W₂SO₅ [P4mm, no. 99] | PBEsol (remark: doubtful: the cell and its end members may not have kept one structure) | formation energy referenced to the P4/nmm phases of WO₃ and WS₃: 36.07 meV/atom